We ran r²SCAN on a dilute Si solute in Nb2C [Pnma] and found that its heat of solution of Si on C's site is 1.23 eV, its heat of solution of Si on C's site at saturation is 3.20 eV and its change of volume by one atom of Si on C's site is 11.4 Å³.

When a dilute Si dopant in V₃Ta₂C₄ [C2/m] is calculated with LDA, the heat of solution of Si on C's site is 1.95 eV, the heat of solution of Si on C's site at saturation is 3.23 eV and the change of volume by one atom of Si on C's site is 9.4 Å³.